First-principles data

Within GW (G0W0@PBE), TiNb (space group Fd-3m) is found to have a calculated band gap of 0.00 eV.
Within rVV10, Sb2Se3 (space group P-1) (on the lattice of Sb2S3) is found to have a calculated band gap of 0.78 eV. In the lab, unstrained Sb2Se3 (phase not stated) shows a band gap of 1.18 eV (direct).
ZrPtS2Te2 (space group P3m1, trigonal) was studied in LDA (VWN), where its calculated band gap equals 0.00 eV.
Within r2SCAN, CoGaGe (space group P4/nmm) is found to have a calculated band gap of 0.00 eV.
Within PBEsol+DMFT, Mn2Co3Al (space group Cmmm, orthorhombic) (+2.25% isotropic strain within the (100) plane) is found to have a calculated band gap of 0.00 eV.
CdO (space group I4/m, tetragonal) was studied in HISS, where its calculated band gap equals 2.33 eV. Experimentally, CdO (Fm-3m) has an optical gap of 2.5 eV.
Within HSEsol+SOC, AgAuIn4 (space group P4/mmm, tetragonal) is found to have a calculated band gap of 0.00 eV.
ordered TaAs0.5P0.5 (space group Pmc21, orthorhombic) was studied in HSE06, where its calculated band gap equals 0.00 eV.
Within r²SCAN+SOC, Ni5Sn (space group Cmmm) is found to have a calculated band gap of 0.00 eV.
LaTaO4 (space group I41/a) (+2.4% biaxial strain in the (001) plane) was studied in HSE06, where its calculated band gap equals 6.30 eV.
Within r²SCAN+SOC, SrInAlTe4 (space group P4/nbm) is found to have a calculated band gap of 1.01 eV.
MoRh (space group R-3m, rhombohedral) was studied in LDA, where its calculated band gap equals 0.00 eV. As measured, MoRh (phase not stated) has a band gap of 0 eV (a metal, no gap).
ordered Mg0.75Cd0.25O (space group Imm2, orthorhombic) (constrained to the Mg3ZnO4 lattice) was studied in rMS-RPBEl, where its calculated band gap equals 2.34 eV.
Within r²SCAN+D3(BJ)-ATM, VZn3 (space group P63/mmc, hexagonal) is found to have a calculated band gap of 0.00 eV.
Sn6SiC (space group P3m1, trigonal) (under biaxial strain of +1.5% in the (0001) plane, other dimensions fixed) was studied in HSE06, where its calculated band gap equals 0.00 eV.
Within HSE06, Ac2Lu2Te5S (space group Cm, monoclinic) is found to have a calculated band gap of 0.72 eV.